Computed values

Task: estimate the RPBE//rev-vdW-DF2 result for CCHCCCHCHCC* → CCCHCHCC* + CHC* on Rh(100) (remark: not checked against measurements).
Answer: reaction energy relative to isolated adsorbed species, without coadsorbate interactions -0.27 eV

Q: What does rev-vdW-DF2 give for dissociation of adsorbed CH3N(CH3)CHC(CH3)O into adsorbed N(CH3)2 and CH3C(CH)O on Al/Cu-terminated η2-CuAl(001) (axis setting b < c < a) (remark: not checked against measurements)?
A: The reaction energy relative to isolated adsorbed species, without coadsorbate interactions is -0.69 eV.

Q: What does rev-vdW-DF2 give for the surface step TiI_ads → Ti_ads + I_ads on Al3Ti(110) (Al-terminated) with 5.7 Al(CH3) per nm² preadsorbed (supercell area of 1.4 nm²) (remark: this method puts whole depositions too far uphill; the layer rearranges into a lower form than its reference; the layer has a lower arrangement that the search missed; the search may have missed a lower arrangement of the layer)?
A: The reaction energy relative to isolated adsorbed species, without coadsorbate interactions is 0.25 eV.

Task: estimate the rev-vdW-DF2 result for the reaction N2H4* → NH2NH* + H* on Ru(0001) precovered with 1.3 cod per nm² (1.59 nm² cell, cod: 1,5-cyclooctadiene) (remark: not checked against measurements).
Answer: reaction energy relative to isolated adsorbed species, without coadsorbate interactions -0.80 eV

Task: estimate the optB88-vdW//rev-vdW-DF2 result for the reaction Hf(cyclo[CCHCHCHCH])CpCl* → Hf(cyclo[CCHCHCHCH])(Cp)* + Cl* on Hf/N-terminated HfN(100) (remark: this method puts whole depositions too far uphill).
Answer: reaction energy relative to isolated adsorbed species, without coadsorbate interactions 0.32 eV

Q: What does HSE06-D3(BJ)//r2SCAN+rVV10 with a CCSD(T) cluster correction give for the reaction O-Al(NMe2)2* + NH3 → O-Al(NH2)(NMe2)* + HNMe2 (co-reactant's ligand exchange; following O-H* + Al(NMe2)3 → O-Al(NMe2)2* + HNMe2; the grafted Al is bonded to one O and one OH of the surface) on α-cristobalite SiO2(101) with 4.9 single silanols per nm² (1.63 nm² cell) (remark: not checked against measurements)?
A: The ΔE_rxn (separated reactants → separated products) is 0.80 eV, the ΔE_rxn from separated reactants to products still adsorbed on the surface is -1.11 eV and the gaseous product desorption energy is 1.91 eV.

Task: estimate the optB88-vdW//rev-vdW-DF2 result for the reaction ZnI* → Zn* + I* on Cu(111) (remark: this method puts whole depositions too far uphill; an adsorbate has partly split).
Answer: reaction energy relative to isolated adsorbed species, without coadsorbate interactions -0.07 eV

Q: What does r2SCAN+rVV10//rev-vdW-DF2 give for the reaction ScCp2Cl* + Si* → ScCp2* + SiCl* on Sc/Si-terminated ScSi(010) (axes c < a < b) (remark: this method puts whole depositions too far uphill; a bond is so stretched that an adsorbate may be little more than its pieces)?
A: The reaction energy relative to isolated adsorbed species, without coadsorbate interactions is 1.32 eV.

Task: estimate the RPBE//rev-vdW-DF2 result for CH3OH* decomposition into CH3* and OH* on the Ir(111) surface carrying 1.9 acac groups per nm² (1.61 nm² cell, acac: acetylacetonate) (remark: not checked against measurements).
Answer: reaction energy relative to isolated adsorbed species, without coadsorbate interactions -0.20 eV

Task: estimate the ωB97M-V//r2SCAN+rVV10 result for the ligand transfer F* + SiBr4 → Br* + SiFBr3, which hands Br to a top Zr atom (originally bonded to 6 F) on β-ZrF4 (100) surface (1.54 nm² supercell) (remark: not checked against measurements; the product has a lower form).
Answer: ΔE_rxn (separated reactants → separated products) 0.08 eV and E_des of the gaseous product 0.80 eV

Q: What does optB88-vdW//rev-vdW-DF2 give for H2(ads) → 2 H(ads) on Si-terminated tetragonal WSi2(112), Cl precoverage 8.0 nm⁻² (supercell area of 1.24 nm²) (remark: not checked against measurements; the surface itself rearranges; the layer rearranges into a lower form than its reference; the layer has a lower arrangement that the search missed; may include a further rebuilding of the surface; the products may have a lower form, or attract)?
A: The reaction energy relative to isolated adsorbed species, without coadsorbate interactions is 0.31 eV.

Task: estimate the optB88-vdW//rev-vdW-DF2 result for dissociation of adsorbed Si2H6 into 2 SiH3* on Si-terminated tetragonal MoSi2(112) precovered with 6.5 Br atoms nm⁻² (supercell area of 1.24 nm²) (remark: not checked against measurements; the surface itself rearranges; the layer rearranges into a higher form than its reference, and a lower one may exist; the layer has a lower arrangement that the search missed).
Answer: reaction energy relative to isolated adsorbed species, without coadsorbate interactions 0.15 eV

Task: estimate the optB88-vdW//rev-vdW-DF2 result for Si3H8* → SiH3SiH2* + SiH3* on Si-terminated CoSi2(111) with 6.3 CH2CHCH2 nm⁻² preadsorbed (supercell area of 1.12 nm²) (remark: not checked against measurements; the surface itself rearranges; the layer rearranges into a higher form than its reference, and a lower one may exist; the search may have missed a lower arrangement of the layer).
Answer: reaction energy relative to isolated adsorbed species, without coadsorbate interactions 1.24 eV

Q: What does PBE0-D3(BJ) on r2SCAN+rVV10 geometries give for the reaction Y-O + HBr → Y-Br + H-O of one molecule with one Y-O bond in glassy Y2O3 (at one 2.28 Å bond picked for a low transition state and for a low product, with the attacked Y bonded to 5 O, and the leaving O to 4 Y at angles of 92°, 92° and 132° to the bond) (remark: the same calculation in r2SCAN+rVV10 missed its lab check on reaction energies; a learned potential made the glass; other bonds change too; the search is unsure in glasses with a metal; the molecule falls apart with no barrier; the attacked bond doesn't fully break; includes a lasting rearrangement of the glass)?
A: The product-state energy with the free molecule plus empty glass as the zero of energy (negative = more stable) is -2.07 eV.

Task: estimate the RPBE//r2SCAN+rVV10 result for the etch step F2(g) → F (on a further I) + F (on a further I), with none of the surface's bonds parted, and I-I formed (the first reaction of F2 near the Si-Si dimer bond of (*Si)2(*SiI)SiI) on Si(100)-(2×1), with one I on each dimer atom (1.18 nm² cell) (remark: not checked against measurements; includes the strain of a crowded layer).
Answer: product energy minus the sum of the isolated reactant energies -1.23 eV

Task: estimate the optB88-vdW//rev-vdW-DF2 result for the reaction Al(dmap)(CH3)* → Al(dmap)* + CH3* on Al/Ni-terminated NiAl(110) precovered with 3.2 Al(CH3) per nm² (0.94 nm² cell, dmap: 1-dimethylamino-2-propoxide) (remark: this method puts whole depositions too far uphill).
Answer: reaction energy relative to isolated adsorbed species, without coadsorbate interactions 0.72 eV